First-principles data

| formula | system | functional | remark | Zn 2p3/2 BE (vs. E<sub>vac</sub> of the adsorbate-free surface, one-point calibration to experiment) [eV] |
|---|---|---|---|---|
| hydroxylated wurtzite ZnO(10-10), with 3.0 terminal OH, 3.0 bridging OH and 3.0 H2O per nm² | surface Zn atom (bonded to 4 O, and to O of the adsorbate; 1.4 Å below the adsorbate-free surface's top heavy atom) beside reacted acetic acid (split into C2H3O2 (on Zn) and H (on O)), coverage 0.75 per nm² | PBEsol ΔSCF on r2SCAN+rVV10 geometries | its calibration, in a metal, may not carry over; other products may be lower | 1025.94 |